| crystal | case | theory | remark | result |
|---|---|---|---|---|
| W–O bond cleavage in WO2(OH)-OWO2OH (a cluster model of WO3) by OH⁻ in aqueous solution | cluster-continuum, 1 added explicit waters, etchant at 1 M, hydrolysis path | PBE0-D3(BJ)/SMD//B3LYP-D4 | this method missed its lab check; the metal has fewer neighbors than in many solids, so may react far more easily than its film; the metal may hold too few waters; with so few waters the barrier may be far off; ωB97M-V's barriers on metals are below measured ones; forms with a further bridge, which can be much lower, were left out | activation free energy at 25 °C (largest rise from the reactants or any earlier minimum) 17.0 kJ/mol; per-bond log10 TST rate (rate in s⁻¹) for 1 M etchant at T = 25 °C 9.8 |
| H3PO4-mediated Si–O bond hydrolysis in SiF3–OSi(OH)F2 (SiO2 cluster model) in water | 3 extra explicit H2O, [etchant] = 1 M, associative pathway | ωB97M-V/C-PCM//B3LYP-D4 | this method missed its lab check; a lower path may exist | ΔG‡ at 25 °C (maximum rise in G from the reactants or any prior on- or off-path minimum) 45.8 kJ/mol; per-bond log10 TST rate (rate in s⁻¹) for 1 M etchant at T = 25 °C 4.8 |
| the aqueous cleavage of the Ge-Si bond of GeH2-Si on an edge of a ten-atom cage cut from silicon and capped with H, as on a (100) face, with Si elsewhere (a cluster model of SiGe) by F⁻ | 3 further explicit waters, etchant at 1 mol/L, an alternative to the lowest path found, direct path with no adduct | PBE0-D3(BJ)/SMD//B3LYP-D4 | this method missed its lab check; rough, as a constrained structure stands in for a saddle; ωB97M-V's barriers for Ge and SiGe are far above those from measured etch rates | activation free energy at 25 °C (largest rise from the reactants or any earlier minimum) 161.2 kJ/mol |
| splitting of GeF3-OSiH3 (model cluster for the oxide of SiGe) at its Ge–O bond by HF together with H3O⁺ in aqueous medium | 3 more waters included explicitly, 1 mol dm⁻³ etchant with its components already associated, proceeds associatively | r²SCAN-D4/SMD//B3LYP-D4 | this method missed its lab check; the vibrations don't confirm a saddle | activation free energy at 25 °C (largest rise from the reactants or any earlier minimum) 30.6 kJ/mol; log10 of the Eyring rate constant per bond (s⁻¹) at 25 °C and 1 M preassociated etchant 7.4 |
| Ge–Sn oxidation by H2O2(aq) in GeSn modeled as the GeF3-SnH3 cluster | 3 addl. explicit H2O, 1 M etchant, alt. path (not lowest found), stepwise oxidation | LC-ωPBE-D3(BJ)/SMD//B3LYP-D4 | this method missed its lab check; rough, as a constrained structure stands in for a saddle | activation free energy at 25 °C (largest rise from the reactants or any earlier minimum) 116.8 kJ/mol |
| edge-site SiH2-Si bond of a Si10 cluster model of H-terminated Si(100), oxidized in water by a CH3CO3H + HF mixture | microsolvated with 3 more H2O, 1 mol/L etchant, pre-formed etchant complex, alternative route, oxidation in a single step | LC-ωPBE-D3(BJ)/SMD//B3LYP-D4 | this method missed its lab check | activation free energy at 25 °C (largest rise from the reactants or any earlier minimum) 138.8 kJ/mol |
| the aqueous cleavage of the In-O bond of [In(OH)3-OSi(OH)3]⁻ (a cluster model of a silicate of In) by HF | 3 further explicit waters, etchant at 1 mol/L, a path on which the metal first binds the new group | ωB97M-V/C-PCM//B3LYP-D4 | this method missed its lab check; the metal has fewer neighbors than in many solids, so may react far more easily than its film; the metal may hold too few waters; ωB97M-V's barriers on metals are below measured ones; forms with a further bridge, which can be much lower, were left out | activation free energy at 25 °C (largest rise from the reactants or any earlier minimum) 25.5 kJ/mol; per-bond log10 TST rate (rate in s⁻¹) for 1 M etchant at T = 25 °C 8.3 |
| aqueous-phase H3PO4 attack that cleaves the Ti–O bond of the Ti-silicate model cluster Ti(OSiH3)2(OH)-OSiH3 | 1 M etchant, 3 extra explicit solvent waters, competing path to the lowest found, bond from metal to incoming group forms first | LC-ωPBE-D3(BJ)/SMD//B3LYP-D4 | this method missed its lab check; rough, as a constrained structure stands in for a saddle; the metal has fewer neighbors than in many solids, so may react far more easily than its film; the metal may hold too few waters; ωB97M-V's barriers on metals are below measured ones; forms with a further bridge, which can be much lower, were left out | activation free energy at 25 °C (largest rise from the reactants or any earlier minimum) 43.5 kJ/mol |
| aqueous-phase oxidation of the Si-Si bond of Si(OH)3-Si(GeH3)3 (SiGe cluster model) by PAA | 3 extra explicit H2O, [etchant] = 1 M, multistep oxidation pathway | ωB97M-V/C-PCM//B3LYP-D4 | this method missed its lab check | activation free energy at 25 °C (largest rise from the reactants or any earlier minimum) 87.2 kJ/mol; per-bond log10 TST rate (rate in s⁻¹) for 1 M etchant at T = 25 °C -2.5 |
| cleavage of the Si-N bond in Si(NH2)F2-N(SiH3)2 (Si3N4 cluster model) by aqueous HF in the presence of HCl | 3 more waters included explicitly, 1 mol dm⁻³ etchant with its components already associated, proceeds associatively | ωB97M-V/C-PCM//B3LYP-D4 | this method missed its lab check; a structure keeps a stray imaginary mode; probably overstates the barrier, as another protonated group would leave first; ωB97M-V's Si-N barriers are far below those from measured etch rates | activation free energy at 25 °C (largest rise from the reactants or any earlier minimum) 32.2 kJ/mol; log10 of the Eyring rate constant per bond (s⁻¹) at 25 °C and 1 M preassociated etchant 7.2 |
| GeH3-H + H2SO5 reaction (Ge–H oxidation, aqueous) | one-step oxidation by 1 molar preassociated etchant with 3 added explicit waters | r²SCAN-D4/SMD//B3LYP-D4 | this method missed its lab check; B3LYP-D4 and ωB97M-V disagree, so the saddle may be misplaced; ωB97M-V's barriers for Ge and SiGe are far above those from measured etch rates | activation free energy at 25 °C (largest rise from the reactants or any earlier minimum) 65.8 kJ/mol; log10 of the Eyring rate constant per bond (s⁻¹) at 25 °C and 1 M preassociated etchant 1.3 |
| aqueous Si–C bond cleavage by H2O, assisted by NH3, in the low-k organosilicate model cluster Si(OSiH3)(OH)2-CH3 | 3 extra explicit H2O, [etchant] = 1 M, associative pathway | r²SCAN-D4/SMD//B3LYP-D4 | this method missed its lab check | activation free energy at 25 °C (largest rise from the reactants or any earlier minimum) 141.0 kJ/mol; per-bond log10 TST rate (rate in s⁻¹) for 1 M etchant at T = 25 °C -11.9 |
| Ti–O bond cleavage in Ti(OH)3-OTi(OH)3 (a cluster model of TiO2) by OH⁻ in aqueous solution | hydrolytic pathway, 1 M etchant, 6 added explicit waters | PBE0-D3(BJ)/SMD//B3LYP-D4 | this method missed its lab check; the metal has fewer neighbors than in many solids, so may react far more easily than its film; the metal may hold too few waters; ωB97M-V's barriers on metals are below measured ones; forms with a further bridge, which can be much lower, were left out | activation free energy at 25 °C (largest rise from the reactants or any earlier minimum) 44.0 kJ/mol; per-bond log10 TST rate (rate in s⁻¹) for 1 M etchant at T = 25 °C 5.1 |
| the aqueous oxidation of the Si-Si bond of SiH(NH2)2-SiH3 (a cluster model of silicon-rich nitride) by HO2⁻ | 3 further explicit waters, etchant at 1 mol/L, multistep oxidation | DLPNO-CCSD(T)/CBS//B3LYP-D4 plus ωB97M-V/SMD solvation | this method missed its lab check; probably overstates the barrier, as another protonated group would leave first | ΔG‡ at 25 °C (maximum rise in G from the reactants or any prior on- or off-path minimum) 31.3 kJ/mol; per-bond log10 TST rate (rate in s⁻¹) for 1 M etchant at T = 25 °C 7.3 |
| aqueous cleavage of the Ge-Ge bond of Ge(OH)-Ge at a corner of a ten-atom cage cut from germanium and capped with H, as on a (111) face (a cluster model of germanium) by F⁻ | 1 M etchant, +3 explicit H2O, direct reaction, no adduct formed | ωB97M-V/C-PCM//B3LYP-D4 | this method missed its lab check; ωB97M-V's barriers for Ge and SiGe are far above those from measured etch rates | activation free energy at 25 °C (largest rise from the reactants or any earlier minimum) 132.4 kJ/mol; per-bond log10 TST rate (rate in s⁻¹) for 1 M etchant at T = 25 °C -10.4 |
| F⁻-induced Si–Si bond scission in the silicon model cluster Si(SiH3)(OH)2–SiH3 in water | no further explicit waters, etchant at 1 mol/L, associative path | PBE0-D3(BJ)/SMD//B3LYP-D4 | this method missed its lab check; with so few waters the barrier may be far off | activation free energy at 25 °C (largest rise from the reactants or any earlier minimum) 25.5 kJ/mol; per-bond log10 TST rate (rate in s⁻¹) for 1 M etchant at T = 25 °C 8.3 |
| Sn-O bond-breaking step in wet etching of SnO (modeled by the Sn(OH)-OSnOH cluster) by liquid water | neat H₂O, hydrolytic route, 3 added explicit H₂O | ωB97M-V/SMD//B3LYP-D4 | this method missed its lab check; rough, as its top isn't a saddle; the metal has fewer neighbors than in many solids, so may react far more easily than its film; the metal may hold too few waters; ωB97M-V's barriers on metals are below measured ones; forms with a further bridge, which can be much lower, were left out | activation free energy at 25 °C (largest rise from the reactants or any earlier minimum) 23.1 kJ/mol; base-10 logarithm of the per-bond Eyring rate (s⁻¹) in neat water at 25 °C 8.7 |
| the aqueous cleavage of the Si-O bond of Si(OSiH3)2F-OSiH3 (a cluster model of SiO2) by acid hydrolysis with H3O⁺ | 3 further explicit waters, etchant at 1 mol/L, associative path | ωB97M-V/SMD//B3LYP-D4 | this method missed its lab check; probably too high, as the hydronium must stay beside the bond | activation free energy at 25 °C (largest rise from the reactants or any earlier minimum) 91.4 kJ/mol; per-bond log10 TST rate (rate in s⁻¹) for 1 M etchant at T = 25 °C -3.2; log_10 of the per-bond second-order Eyring rate constant (M⁻¹ s⁻¹) at 25 °C in the dilute limit -3.2 |
| cleavage of the Si–O bond by HF in water for the Si(OH)2F-OSi(OH)3 cluster model of SiO2 | etchant at 1 mol/L, no additional explicit waters, associative path other than the lowest found | DLPNO-CCSD(T)/CBS//B3LYP-D4 plus ωB97M-V/SMD solvation | this method missed its lab check | activation free energy at 25 °C (largest rise from the reactants or any earlier minimum) 114.9 kJ/mol |